compound & system & functional & remark & result \\
\hline
W (110), bare & reaction Ru(EtCp)2 → C14H17Ru* + H* (by C-H scission; Ru(EtCp)2 = bis(ethylcyclopentadienyl)ruthenium) at a full inhibitor layer of acetic acid (bound by AcOH → C2H3O2* + ½ H2; 7.4 per nm²), less one molecule per cell,, cell footprint 1.48 nm² & r2SCAN+rVV10 & - & atoms-in-molecules (AIM) charge of the reacting W atom at the transition state 0.34 e; atoms-in-molecules (AIM) charge of the reacting C atom at the transition state -0.22 e; atoms-in-molecules (AIM) charge of the reacting H atom at the transition state -0.21 e \\
SiMe3Cl adsorbed on dried amorphous SiO2, with strained, exposed Si and 1.4 free OH per nm² & not dissociated, surface concentration 0.69E14 cm-2 & r2SCAN+rVV10 & one small patch, and a learned potential made the glass; the surface is metastable, as it has a lower form & q_ads (Bader, net) 0.03 e; change in vacuum level on adsorption -0.01 eV \\